- amorphous Ga-Zn mixed oxide with a molar Ga-to-Zn ratio of 5:1, nearest metal to an H on metal at an O vacancy holding one H (charge -1; with two electrons trapped on metals): LAK on r2SCAN geometries (remark: such values missed their lab check; a learned potential made the glass; some sites include a lasting rearrangement of the glass) size of the quadrupole coupling C_Q of ⁷¹Ga (mean over 21 sites where that is Ga) 21.3 MHz, size of the quadrupole coupling C_Q of ⁷¹Ga (lowest of 21 sites where that is Ga) 6.2 MHz, size of the quadrupole coupling C_Q of ⁷¹Ga (highest of 21 sites where that is Ga) 37.2 MHz, scatter (1σ) of the size of the quadrupole coupling C_Q of ⁷¹Ga (over 21 sites where that is Ga) 7.9 MHz, size of the quadrupole coupling C_Q of ⁷¹Ga (mean over the 12 sites where it's bonded to 3 O and 1 H) 21.7 MHz, size of the quadrupole coupling C_Q of ⁷¹Ga (mean over the 9 sites where it's bonded to 4 O and 1 H) 20.7 MHz
- amorphous In-Ga mixed oxide with a molar In-to-Ga ratio of 2:1, nearest metal to an H on metal at an O vacancy holding one H (charge +1): r2SCAN (remark: such values missed their lab check; a learned potential made the glass; some sites aren't minima in HSE06; some sites include a lasting rearrangement of the glass) size of the quadrupole coupling C_Q of ⁷¹Ga (mean over 14 sites where that is Ga) 15.7 MHz, size of the quadrupole coupling C_Q of ⁷¹Ga (lowest of 14 sites where that is Ga) 7.0 MHz, size of the quadrupole coupling C_Q of ⁷¹Ga (highest of 14 sites where that is Ga) 24.6 MHz, scatter (1σ) of the size of the quadrupole coupling C_Q of ⁷¹Ga (over 14 sites where that is Ga) 6.3 MHz, size of the quadrupole coupling C_Q of ⁷¹Ga (mean over the 7 sites where it's bonded to 3 O and 1 H) 19.7 MHz, size of the quadrupole coupling C_Q of ⁷¹Ga (mean over the 6 sites where it's bonded to 4 O and 1 H) 12.4 MHz
- amorphous In-Ga-Zn oxide (In:Ga:Zn = 1:1:2), metal atom (of those within 4 Å) whose 1s level changes most at an O vacancy (charge +2): LAK on r2SCAN geometries (remark: such values missed their lab check; a learned potential made the glass; some sites aren't minima in HSE06; most sites include a lasting rearrangement of the glass) size of the quadrupole coupling C_Q of ⁷¹Ga (mean over 6 sites where that is Ga) 36.0 MHz, size of the quadrupole coupling C_Q of ⁷¹Ga (lowest of 6 sites where that is Ga) 24.9 MHz, size of the quadrupole coupling C_Q of ⁷¹Ga (highest of 6 sites where that is Ga) 62.0 MHz, scatter (1σ) of the size of the quadrupole coupling C_Q of ⁷¹Ga (over 6 sites where that is Ga) 13.8 MHz
- low-density non-crystalline InGaZnO$_4$ (mass density 5.24 g/cm³), metal atom (of those within 4 Å) whose 1s level changes most at an O vacancy (charge +2): LAK on r2SCAN geometries (remark: such values missed their lab check; a learned potential made the glass; some sites include a lasting rearrangement of the glass) size of the quadrupole coupling C_Q of ⁷¹Ga (mean over 8 sites where that is Ga) 32.2 MHz, size of the quadrupole coupling C_Q of ⁷¹Ga (lowest of 8 sites where that is Ga) 6.6 MHz, size of the quadrupole coupling C_Q of ⁷¹Ga (highest of 8 sites where that is Ga) 61.9 MHz, scatter (1σ) of the size of the quadrupole coupling C_Q of ⁷¹Ga (over 8 sites where that is Ga) 19.7 MHz